Simulation summary

$\mathrm{Te_{S}}$ in SnS$_2$ (No. 227) (site fraction 1/32) was studied in N12, where its energy of substitution equals 0.66 eV.
Within SevenNet-l3i5 (machine-learned potential), Sr$_4$TiRuO$_8$ (No. 65) is found to have a volume per atom of 14.0 A^3/atom.
Within r²SCAN, the (110) surface of Zr2TaFe (P4mm) (4.4 Å film) is found to have a magnetic moment of 0.08 μB per atom.
Within GGA-PBEsol, Ba$_2$SrMnS$_4$O$_2$ (No. 139) is found to have a volume per atom of 22.0 A^3/atom.